Computed values

compound & space group & case & theory & remark & result \\
\hline
silver tantalate & R$\bar{3}$c & Ti substitutional on Ta, 1/8 substitution & SCAN & doubtful: the moment doesn't fit the electron count, so bands are partly filled on this k-mesh & net spin moment of the cell 0.747 μB; largest spin moment on one atom 0.053 μB \\
ZnInAlO$_{4}$ & R3m & neutral missing Zn atom, 49-atom supercell & DFT (r2SCAN) & - & net spin moment of the cell 2 μB; largest spin moment on one atom 0.333 μB \\
GeSi$_{2}$N$_{4}$ & P2$_{1}$/m & Ga substitutional on Si (site 2 of 2), 1/8 substitution & HSEsol & doubtful & net spin moment of the cell 0.500 μB; largest spin moment on one atom 0.302 μB \\
Li$_{2}$SnWO$_{6}$ & R3 & neutral missing W atom, 40-atom supercell & DFT (r2SCAN) & - & net spin moment of the cell 6 μB; largest spin moment on one atom 0.745 μB \\
W3MoO12 & P4 & N substituting for O (site 6 of 6), 8.33% N & DFT (r2SCAN) & - & net spin moment of the cell 1 μB; largest spin moment on one atom 0.271 μB \\
SnSi$_{5}$C$_{6}$ & P3m1 & B substitutional on C (site 6 of 6), 1/24 substitution & hybrid DFT (HSE06) & doubtful & net spin moment of the cell 0.000 μB; largest spin moment on one atom 0.109 μB \\
SrCu$_{2}$O$_{2}$ & I4$_{1}$/amd & N substitutional on O, 25% N-doped & DFT-PBE & doubtful: the moment doesn't fit the electron count, so bands are partly filled on this k-mesh & net spin moment of the cell 0.875 μB; largest spin moment on one atom 0.211 μB \\
Al$_{2}$PAs & Cm & neutral missing As atom (site 3 of 3), 48-atom supercell & optB86b-vdW & doubtful: the moment doesn't fit the electron count, so bands are partly filled on this k-mesh & net spin moment of the cell 0.874 μB; largest spin moment on one atom 0.039 μB \\
Ga$_{4}$Se$_{3}$S & P3m1 & neutral Ga-on-S antisite, biaxially strained by -2.4% in the (0001) plane, cell of 32 atoms & DFT (LDA) & doubtful: the moment doesn't fit the electron count, so bands are partly filled on this k-mesh & net spin moment of the cell 0.657 μB; largest spin moment on one atom 0.093 μB \\
HfZr$_{3}$O$_{8}$ & P$\bar{4}$2m & neutral missing Zr atom (site 1 of 2), 24-atom supercell & DFT-PBEsol & - & net spin moment of the cell 4 μB; largest spin moment on one atom 0.612 μB \\
zinc aluminate spinel & Fd$\bar{3}$m & Ga substitutional on Zn, 25% Ga-doped & DFT-PBEsol & doubtful & net spin moment of the cell 0.208 μB; largest spin moment on one atom 0.027 μB \\
Cd$_{2}$SSe & P3m1 & Bi substitutional on Se, 1/9 substitution & DFT-PBEsol & doubtful & net spin moment of the cell 0.986 μB \\
WMoS$_{2}$Te$_{2}$ & - & vanadium substitutional on Mo in a sheet, in-plane strain ε$_{xx}$ = ε$_{yy}$ = +2.4%, 16.7% V & DFT (LDA) & doubtful: the moment doesn't fit the electron count, so bands are partly filled on this k-mesh & net spin moment of the cell 0.531 μB; largest spin moment on one atom 0.178 μB \\
cubic lithium sulfide & - & Cd substitutional on Li, 1/32 substitution & DFT-PBEsol & - & net spin moment of the cell 1 μB; largest spin moment on one atom 0.156 μB \\
In5GaPAs5 & P3m1 & neutral As-on-In antisite (site 5 of 5), 36-atom cell & DFT-PBEsol & doubtful & net spin moment of the cell 0.101 μB; largest spin moment on one atom 0.011 μB \\
In$_{2}$GaAlO$_{6}$ & R3 & neutral missing Al atom, 40-atom supercell & DFT-PBEsol & - & net spin moment of the cell 3 μB; largest spin moment on one atom 0.283 μB \\
Mg$_{4}$SiGe & P4/mmm & neutral missing Ge atom, 24-atom supercell & PBE0 & doubtful: a missing or small moment may come from starting with too little spin, or none & net spin moment of the cell 0.000 μB; largest spin moment on one atom 0.000 μB \\
tungsten trioxide & P4/mmm & neutral missing W atom, biaxially strained by -0.5% in the (001) plane, cell of 32 atoms & DFT-PBEsol & doubtful & net spin moment of the cell 0.118 μB; largest spin moment on one atom 0.191 μB \\
CuAlCr$_{4}$S$_{8}$ & I$\bar{4}$m2 & Co substitutional on Cr, 1/8 substitution & DFT (r2SCAN) & - & net spin moment of the cell 21 μB; largest spin moment on one atom 2.765 μB \\
K5NaSb2O8 & P2 & N substituting for O (site 2 of 4), 12.5% N & DFT-PBEsol & - & net spin moment of the cell 1 μB \\
lithium aluminum hexahydride & R$\bar{3}$ & Ge substitutional on Al (site 2 of 2), 1/4 substitution & DFT (r2SCAN) & - & net spin moment of the cell 0.999 μB; largest spin moment on one atom 0.236 μB \\
Mg$_{2}$ZnO$_{3}$ & C2/c & Li substitutional on Zn, 1/6 substitution & PBE+U+D3 & doubtful & net spin moment of the cell 0.402 μB; largest spin moment on one atom 0.051 μB \\
AlN & F-43m & Cd substituting for Al, 1 in 27 & DFT-PBE & - & net spin moment of the cell 1 μB; largest spin moment on one atom 0.125 μB \\
As$_{2}$FeAlO$_{6}$ & R3m & neutral O self-interstitial, 40-atom supercell & DFT-PBEsol & - & net spin moment of the cell 20 μB; largest spin moment on one atom 3.979 μB \\
W$_{3}$MoS$_{8}$ & P$\bar{6}$m2 & Bi substitutional on S (site 1 of 4), 1/24 substitution & DFT-PBE & doubtful: the moment doesn't fit the electron count, so bands are partly filled on this k-mesh & net spin moment of the cell 0.500 μB; largest spin moment on one atom 0.175 μB \\
HfSSe & P3m1 & Br substitutional on S, 1/9 substitution & DFT (LDA) & doubtful & net spin moment of the cell 0.000 μB; largest spin moment on one atom 0.000 μB \\
Al$_{4}$AsSb$_{3}$ & Cm & neutral missing Al atom (site 4 of 4), 32-atom supercell & PBE+D3 & doubtful & net spin moment of the cell 0.127 μB; largest spin moment on one atom 0.041 μB \\
Ga3SbAs2 & P3m1 & neutral Sb vacancy (site 1 of 2), 48-atom cell & vdW-DF & doubtful & net spin moment of the cell 0.363 μB; largest spin moment on one atom 0.069 μB \\
Cr$_{3}$AlO$_{4}$Cl$_{4}$ & - & neutral missing Cr atom (6-fold site) in a sheet, 24-atom supercell & DFT (LDA) & - & net spin moment of the cell 12 μB; largest spin moment on one atom 2.386 μB \\
Ga$_{2}$Al$_{3}$As$_{5}$ & Cm & Pb substitutional on Ga (site 2 of 2), 1/6 substitution & DFT-PBEsol & doubtful & net spin moment of the cell 0.205 μB; largest spin moment on one atom 0.024 μB \\
2H-molybdenum diselenide & - & Re substitutional on Mo, 1/8 substitution & rev-vdW-DF2 & doubtful & net spin moment of the cell 0.249 μB; largest spin moment on one atom 0.093 μB \\
SrGaSnH & P3m1 & P substituting for Sn, 1 in 9 & DFT-PBE & doubtful & net spin moment of the cell 0.195 μB; largest spin moment on one atom 0.007 μB \\